{"compound": "Cs3Ac3PaS8", "space_group": "#166", "method": "r2SCAN+rVV10", "net magnetization [Bohr magnetons per atom]": 0.1}
{"compound": "NiCoCr4S8", "space_group": "#216", "method": "r2SCAN meta-GGA", "K0 [GPa]": 91}
{"compound": "RuPtCuSi", "space_group": "#216", "method": "r2SCAN meta-GGA", "real dielectric function ε1(633 nm)": 0.23, "ε2 at 633 nm": 17}
{"compound": "LiCeSn2", "space_group": "Cmcm", "system": "119Sn Mössbauer spectrum", "method": "r2SCAN meta-GGA", "mean IS (vs. CaSnO3 or SnO2) [mm/s]": 1.99}